Simulation summary

O on S's site in free-standing monolayer MoS2 (2H) under 2% biaxial tension; rev-vdW-DF2 (remark: not checked against measurements); neutral formation energy with elemental references O₂ gas and α-sulfur -1.12 eV
substitutional nitrogen on the selenium sublattice of an unsupported 2H-WSe₂ monolayer at 2% tensile biaxial strain; HSE (remark: a lower bound, as the guest's own compounds aren't counted; not checked against measurements); E_f (q = 0, W-rich, μ_N from N₂ gas) 0.85 eV; E_f (q = 0, Se-rich, μ_N from N₂ gas) 1.80 eV
substitutional C on one S site with an adjacent S vacancy on the opposite side of free-standing monolayer 2H-WS₂; HSE (remark: not checked against measurements); formation energy when neutral (from graphite and α-S) 5.74 eV